DFT results

Calculations on the band of the bend of OH bonded to Si (mixed with the rock of CH3 bonded to C; antisymmetric N-C stretch of CH2 bonded to C and N; the higher in wavenumber of 2 such; one mode per cell) at the reacting site after the step O-SiMe3* + SiH2(NEt2)2 → O-SiH2(NEt2)* + SiMe3(NEt2) (earlier: SiMe3(NMe2) binds at O-H and loses NMe2 as HNMe2) on α-cristobalite SiO2(101) with a single-silanol density of 4.9 nm⁻² (cell area 1.6 nm²) with r2SCAN+rVV10 (remark: the product may have lower forms) yield a share of the named motion in the band of 29 %.